DFT results

Q: What does r2SCAN give for P substituting for Cu at the metastable form of the coincidence interface of Al-terminated θ-CuAl2(001) with N-terminated WC-type TaN(0001) (substituting for Cu 2.4 Å from the interface plane, one solute atom per 1.08 nm², matched at 3:15 surface cells, rotated by 15°, TaN strained by 0.1% and -3.7%) (remark: not checked against measurements; an idealized interface, with no sites tried inside the TaN; the clean interface may be only metastable; a lower structure may exist; the solute relaxes over 1 Å off that site)?
A: The bulk-to-segregation-site energy difference for the solute, substitutional in bulk CuAl2 as reference (negative = exothermic segregation) is -0.83 eV.

Task: estimate the RPBE result for Sn_Cu at the (112)[1-10] symmetric tilt grain boundary in θ-CuAl2 (solute coverage of one atom per 0.83 nm²) (remark: not checked against measurements).
Answer: lowest segregation energy, referenced to a substitutional site in bulk CuAl2 (negative values favour segregation) -0.35 eV